Calculated properties

clean TiN(100), reaction [C4H9S]* + Ru(acac)2(CO)2 → [C4H9S]Ru(acac)2(CO)* + CO (Ru(acac)2(CO)2 = bis(acetylacetonato)dicarbonylruthenium) at a full inhibitor layer of butanethiol (bound by BuSH → C4H9S* + ½ H2; 5.6 per nm²), less one molecule per cell,, in-plane cell area 1.78 nm², pressure of the gas 10 Pa / transition-state theory on optB88-vdW//r2SCAN+rVV10 (remark: not checked against measurements; a higher saddle may lie on the way; a structure isn't fully relaxed; from a constrained structure, not a true saddle; the products lie above the transition state; the reference layer relaxed to a lower form; with estimated vibrations) / log10 of the reaction probability at 250 °C -33.9
amorphous SiO2 with 4.1 OH per nm², reaction [C2H3O2]* + Mo(PhEt)2 → [C2H3O2]Mo(PhEt)* + PhEt (Mo(PhEt)2 = bis(ethylbenzene)molybdenum) at a full inhibitor layer of acetic acid (bound by AcOH + OH* → C2H3O2* + H2O; 3.4 per nm²), less one molecule per cell,, 1.45 nm² cell, gas at 10 Pa / transition-state theory on r2SCAN+rVV10 (remark: not checked against measurements; from a constrained structure, not a true saddle; one patch of a glass that a learned potential made; the constraint may raise the top; the products lie above the transition state; the slab has a lower form; with estimated vibrations) / log10 of the reaction probability at 250 °C -16.2
W(110) (clean surface), reaction Mo(CO)6 → Mo(CO)5* + CO* at a full inhibitor layer of trimethoxy(phenyl)silane (bound by SiPh(OMe)3 → SiC9H13O3* + ½ H2; 1.3 per nm²), less one molecule per cell,, in-plane cell area 1.48 nm², pressure of the gas 10 Pa / transition-state theory on rev-vdW-DF2//r2SCAN+rVV10 (remark: not checked against measurements; an upper limit; with estimated vibrations) / log10 of the reaction probability at 250 °C 0.0
Mo(110) with a (2×1) overlayer of 0.5 ML O in threefold hollow sites, reaction MoCl5 → MoCl4* + Cl* at a full inhibitor layer of (dimethylamino)trimethylsilane (bound by SiMe3(NMe2) → SiC3H9* + C2H6N*; 1.1 per nm²), in-plane cell area 1.82 nm², pressure of the gas 10 Pa / transition-state theory on r2SCAN+rVV10 (remark: not checked against measurements; an upper limit; the inhibitors move aside, over an unknown barrier; with estimated vibrations) / log10 of the reaction probability at 400 °C 0.0
amorphous HfO2 with 6.7 OH per nm², reaction [C6H6N]* + Hf(OiPr)4 → OiPr* + [C6H6N]Hf(OiPr)3 (Hf(OiPr)4 = tetraisopropoxohafnium) at a full inhibitor layer of aniline (bound by aniline + OH* → C6H6N* + H2O; 4.2 per nm²), less one molecule per cell,, 1.19 nm² cell, gas at 10 Pa / transition-state theory on ωB97M-V//r2SCAN+rVV10 (remark: not checked against measurements; from a constrained structure, not a true saddle; one patch of a glass that a learned potential made; with estimated vibrations) / log10 of the reaction probability at 250 °C -4.1
hydroxylated monoclinic ZrO2(-111), with 4.5 bridging OH per nm², carrying the product of O-H* + Mo(NMe2)4 → O-Mo(NMe2)3* + HNMe2, reaction Mo(NMe2)3* + H2 → MoH(NMe2)2* + HNMe2 (with further changes of bonds), in-plane cell area 1.33 nm², pressure of the gas 10 Pa / transition-state theory on HSE06-D3(BJ)//r2SCAN+rVV10 (remark: not checked against measurements; a barrierless path may exist; the precursor's own reaction is doubtful) / log10 of the reaction probability at 250 °C -9.8
bare NiAl(110), reaction Ru(EtCp)2 → C14H17Ru* + H* (by C-H scission; Ru(EtCp)2 = bis(ethylcyclopentadienyl)ruthenium) at a full inhibitor layer of butanethiol (bound by BuSH → C4H9S* + ½ H2; 6.5 per nm²), 0.92 nm² cell, gas at 10 Pa / transition-state theory on rev-vdW-DF2//r2SCAN+rVV10 (remark: not checked against measurements; a surface atom is drawn up, over an unknown barrier; an inhibitor lifts off the surface, over an unknown barrier; from a constrained structure, not a true saddle; includes a rearrangement of the surface; its electronic state is in doubt; with estimated vibrations) / log10 of the reaction probability at 250 °C -30.0
amorphous Al2O3 with 7.2 OH per nm², reaction O-H* + SiCl4 → O-SiCl3* + HCl, 1.11 nm² cell, gas at 10 Pa / transition-state theory on HSE06-D3(BJ)//r2SCAN+rVV10 (remark: r2SCAN+rVV10 missed its lab check on sticking probabilities; a lower path may exist; an adduct forms first, over the path's highest saddle; one patch of a glass that a learned potential made; other bonds change too; the slab has a lower form) / log10 of the reaction probability at 250 °C -0.3